Computed values

[PBE+D3(BJ)] BiSbSTe2, ultrathin sheet, bilayer, 180° twist, Te on top of Te (remark: doubtful): electron affinity = 5.41 eV
[GGA-PBE] Zr4CN3 (C2/m): formation energy = -1.75 eV per atom
[LDA] MoWO6 (No. 11), (2,2) superlattice: formation energy = -2.37 eV per atom
[r²SCAN] LaYLuAlO6 (No. 146), (1,1) superlattice: hole mass (harmonic mean over directions) = 2.586 m_e
[MACE-MPA-0 (machine-learned potential)] PtAu (No. 65), (1,1) superlattice: volume = 16.9 Å³ per atom
[HSE06@PBE] Li2TaNbO6 (No. 146), (2,2) superlattice: theoretical band gap = 5.45 eV
[HSE] BN, sheet, two layers, parallel, N over B (remark: doubtful: the step to a band edge, which was taken from another method's bands, may not hold here): theoretical band gap = 5.76 eV
[GGA-PBE] HfGeZr2O8 (No. 1), (1,1) superlattice: mean distance from Ge to its 7 nearest neighbours = 2.141 Å
[LDA] Sb2Se2Te, ultrathin sheet, 180°-twisted bilayer, Se-on-Sb stacking (remark: doubtful): electron affinity = 4.27 eV
[HSE] LaLuGeI2, ultrathin sheet, 180°-twisted bilayer, I-on-Ge stacking (remark: doubtful: the run may have ended in a false, metastable or unconverged electronic or spin state): electron affinity = 4.05 eV
[r2SCAN+D3(BJ)] WSTe, sheet, two layers, turned 180°, S over W: lattice constant a = 3.346 Å, mean distance to the nearest neighbour = 2.523 Å, height between the outermost atoms = 10.03 Å, spacing of the two layers' centres = 6.660 Å
[HSE06@PBE] W2Se3Te (No. 156): theoretical band gap = 1.14 eV
[optB88-vdW] Hf2SO (No. 187): formation energy = -2.00 eV per atom
[GGA-PBEsol] ZrN (No. 194): density of states within about 0.4 eV of the Fermi level = 0.288 states/eV per atom
[HSE] wurtzite AlAs (No. 186): theoretical band gap = 2.43 eV; vs experiment: AlAs (zincblende, F-43m): band gap = 2.13 eV (300 K, indirect)
[MACE-MPA-0 (machine-learned potential)] LaYBr3Cl3 (No. 174), (1,1) superlattice: elastic constant C44 = 26.19 GPa, highest zone-centre vibration of the computed cell = 230.3 cm⁻¹